Simulation summary

LAK on r²SCAN geometries predicts that an In atom (with a share of the trapped electrons; neighbours O at 2.10, 2.14 and 2.41 Å; nearest metal Zn at 2.80 Å; 1.52 Å from the defect) at an O vacancy (charge 0; the missing O was bonded to 3 In and 2 Zn; nearest metals In at 1.5 Å, In at 2.3 Å, In at 2.4 Å, Zn at 2.4 Å and Zn at 2.5 Å) in amorphous In-Ga-Zn oxide (In:Ga:Zn = 4:1:1) (remark: such values missed their lab check, which had only other elements; a learned potential made the glass) has a QCC C_Q for In-115 of 421 MHz and an asymmetry parameter η of the electric field gradient tensor of 0.57.

r2SCAN gives an In atom (bonded to 5 O; to 6 O without the defect; 2.82 Å from the defect) at interstitial H (charge -1; as H on metal; nearest metals Zn at 1.7 Å, In at 1.9 Å, In at 2.8 Å, Zn at 2.8 Å and Zn at 2.9 Å) in indium zinc oxide (amorphous, 1 In per 5 Zn) (remark: such values missed their lab check, which had only other elements; a learned potential made the glass; usually not the lowest form at this charge) a QCC C_Q for In-115 of -197 MHz and an asymmetry parameter η of the electric field gradient tensor of 0.35.

r2SCAN predicts that an In atom (bonded to 5 O at 2.04 to 2.18 Å) in indium zinc oxide (amorphous, 5 In per 1 Zn) (quenched sample no. 3, free of defects) (remark: such values missed their lab check, which had only other elements; a learned potential made the glass) has a QCC C_Q for In-115 of 111 MHz and an asymmetry parameter η of the electric field gradient tensor of 0.72.

r2SCAN gives an In atom (bonded to 5 O at 2.02 to 2.32 Å) in indium gallium oxide (amorphous, 3 In per 1 Ga) (quenched sample no. 6, free of defects) (remark: such values missed their lab check, which had only other elements; a learned potential made the glass) a QCC C_Q for In-115 of 272 MHz and an asymmetry parameter η of the electric field gradient tensor of 0.85.